Task: estimate the r2SCAN+rVV10 result for the sodium fluoride (100)/HoAuSn (110) interface.
Answer: ideal work of separation 0.71 J/m^2, minimum distance across the interface d_min 2.23 Å and interface dipole -2.59 eV

Task: estimate the r2SCAN+rVV10 result for the Nb5Te4 (100)/arsenic triselenide (010) interface (remark: this method failed a lab check: work of separation).
Answer: ideal work of separation 0.16 J/m^2

Task: estimate the r2SCAN+rVV10 result for the lanthanum yttrium oxide (100)/barium molybdate (001) interface.
Answer: ideal work of separation 0.92 J/m^2, minimum distance across the interface d_min 2.43 Å and interface dipole 0.04 eV

Task: estimate the r2SCAN+rVV10 result for the ditungsten carbide (101)/molybdenum phosphide (10-11) interface.
Answer: ideal work of separation 4.16 J/m^2, minimum distance across the interface d_min 2.18 Å and work function of the film minus that of the substrate 0.12 eV

Q: What does r2SCAN+rVV10 give for the diplatinum silicide (101)/germanium monosulfide (100) interface (remark: this method failed a lab check: work of separation)?
A: The ideal work of separation is 1.13 J/m^2.

Q: What does r2SCAN+rVV10 give for the indium germanate (111)/platinum(II) sulfide (110) interface?
A: The ideal work of separation is 1.11 J/m^2, the minimum distance across the interface d_min is 2.06 Å and the interface dipole is -0.42 eV.

Q: What does r2SCAN+rVV10 give for R-3c Al2O3(0001) on P63/mmc GaSe(0001)?
A: The ideal work of separation is 0.33 J/m^2, the minimum distance across the interface d_min is 2.92 Å and the interface dipole is 0.57 eV.

Q: What does r2SCAN+rVV10 give for the tellurium trioxide (01-12)/tantalum pentoxide (111) interface?
A: The ideal work of separation is 1.74 J/m^2, the minimum distance across the interface d_min is 1.86 Å and the interface dipole is 1.52 eV.